* AgPaVS4 [Imma]: r²SCAN mean Ag Bader volume 21.0 Å3, mean Pa Bader volume 18.9 Å3, mean V Bader volume 10.8 Å3, mean S Bader volume 25.4 Å3
* SnGa$_2$Sc [P4/mmm, no. 123]: r²SCAN mean Sc Bader volume 12.0 Å3, mean Ga Bader volume 20.4 Å3, mean Sn Bader volume 25.1 Å3
* AgRbTe [Pmma, no. 51]: r²SCAN+rVV10 mean Rb Bader volume 29.6 Å3, mean Ag Bader volume 29.9 Å3, mean Te Bader volume 48.9 Å3
* HgEu$_3$O [Pm$\bar{3}$m, no. 221]: r²SCAN+rVV10 mean Eu Bader volume 22.1 Å3, mean Hg Bader volume 42.9 Å3, mean O Bader volume 13.3 Å3
* AlAu$_2$MgSr [I$\bar{4}$m2, no. 119]: r²SCAN mean Sr Bader volume 19.5 Å3, mean Mg Bader volume 6.6 Å3, mean Au Bader volume 36.8 Å3, mean Al Bader volume 12.6 Å3
* AlMoHf$_2$ [P4/mmm, no. 123]: r²SCAN mean Hf Bader volume 15.9 Å3, mean Mo Bader volume 22.9 Å3, mean Al Bader volume 18.9 Å3
* Pr$_3$Si$_2$S$_8$I [C2/c, no. 15]: r²SCAN mean Pr Bader volume 19.9 Å3, mean Si Bader volume 5.3 Å3, mean S Bader volume 28.3 Å3, mean I Bader volume 46.2 Å3
* NiNb3Se6 [P6322]: r²SCAN mean Ni Bader volume 11.2 Å3, mean Nb Bader volume 14.3 Å3, mean Se Bader volume 24.2 Å3
* thallic fluoride [Im$\bar{3}$, no. 204]: r²SCAN mean Tl Bader volume 15.1 Å3, mean F Bader volume 16.7 Å3
* Pd3In2As [Cmcm]: r²SCAN mean Pd Bader volume 19.0 Å3, mean In Bader volume 19.3 Å3, mean As Bader volume 17.5 Å3
* Ir$_2$CuO$_6$ [P321, no. 150]: r²SCAN+U mean Cu Bader volume 7.6 Å3, mean Ir Bader volume 11.5 Å3, mean O Bader volume 10.1 Å3
* Heusler GaNbCo$_2$: r²SCAN mean Co Bader volume 12.9 Å3, mean Nb Bader volume 13.1 Å3, mean Ga Bader volume 13.0 Å3
* Bi$_5$InCd$_2$ [Cm, no. 8]: r²SCAN+rVV10 mean Cd Bader volume 23.4 Å3, mean In Bader volume 26.3 Å3, mean Bi Bader volume 32.7 Å3
* Hf$_2$YN$_3$ [Immm, no. 71]: r²SCAN mean Y Bader volume 12.2 Å3, mean Hf Bader volume 11.5 Å3, mean N Bader volume 13.1 Å3
* W$_2$Sc$_4$Ge$_3$C$_3$ [C2/c, no. 15]: r²SCAN mean Sc Bader volume 10.2 Å3, mean W Bader volume 15.0 Å3, mean Ge Bader volume 22.8 Å3, mean C Bader volume 13.3 Å3
* Mn8PoO16 [P-1]: r²SCAN+U mean Mn Bader volume 7.0 Å3, mean Po Bader volume 30.4 Å3, mean O Bader volume 12.0 Å3
* Rh$_6$RuV$_3$ [P2$_1$/m, no. 11]: r²SCAN mean V Bader volume 9.5 Å3, mean Ru Bader volume 14.0 Å3, mean Rh Bader volume 15.4 Å3
* Pt$_8$La$_2$Ge [Amm2, no. 38]: r²SCAN mean La Bader volume 20.1 Å3, mean Pt Bader volume 19.5 Å3, mean Ge Bader volume 13.5 Å3
* bassanite (Ca$_2$(SO$_4$)$_2$·H$_2$O) [C2, no. 5]: r²SCAN mean Ca Bader volume 11.9 Å3, mean H Bader volume 2.0 Å3, mean S Bader volume 3.4 Å3, mean O Bader volume 15.4 Å3
* platinum monoboride [R$\bar{3}$m, no. 166]: r²SCAN mean Pt Bader volume 17.5 Å3, mean B Bader volume 5.8 Å3
* C$_4$H$_{10}$N$_8$O$_6$Sr [P$\bar{1}$, no. 2]: r²SCAN+rVV10 mean Sr Bader volume 16.6 Å3, mean C Bader volume 6.5 Å3, mean O Bader volume 16.5 Å3, mean N Bader volume 12.7 Å3, mean H Bader volume 2.6 Å3
* C$_{15}$H$_9$F$_5$N$_2$O$_2$ [P$\bar{1}$, no. 2]: r²SCAN+rVV10 mean C Bader volume 8.6 Å3, mean H Bader volume 5.3 Å3, mean O Bader volume 17.2 Å3, mean N Bader volume 13.5 Å3, mean F Bader volume 14.8 Å3
* In$_2$RhCoLa$_6$ [P$\bar{1}$, no. 2]: r²SCAN mean La Bader volume 27.5 Å3, mean Co Bader volume 21.3 Å3, mean Rh Bader volume 27.2 Å3, mean In Bader volume 51.1 Å3
* AlPd$_2$MgBa$_2$ [Ibam, no. 72]: r²SCAN+rVV10 mean Ba Bader volume 33.8 Å3, mean Mg Bader volume 7.5 Å3, mean Pd Bader volume 39.7 Å3, mean Al Bader volume 11.0 Å3